{"compound": "N solute at the Σ13 (31-40)/[0001] symmetrical tilt grain boundary of hcp Ru", "system": "A = 0.83 nm² per solute", "method": "r2SCAN", "remark": "this method missed its lab check", "segregation energy from an interstitial site in bulk Ru (negative if bound) (most stable site) [eV]": -1.52}
{"compound": "t-ZrO2 (100) slab in vacuum (P42/nmc, 8 cation layers)", "system": "+1.5% biaxially strained bare slab, indexed to a 3.6 × 3.6 × 5.2 Å cell", "method": "r2SCAN+rVV10", "remark": "not checked against measurements; it may have no barrier to the lower form; only metastable", "mean bond length of O bound to 2 cations (at the surface) [Å]": 2.06, "mean Bader charge of O bound to 2 cations (at the surface) [e]": -1.27, "mean bond length of O bound to 3 cations (at the surface) [Å]": 2.16, "mean Bader charge of O bound to 3 cations (at the surface) [e]": -1.31}